[B3LYP] monoclinic Ir2WO6 (space group #13): volume = 11.2 Å³/atom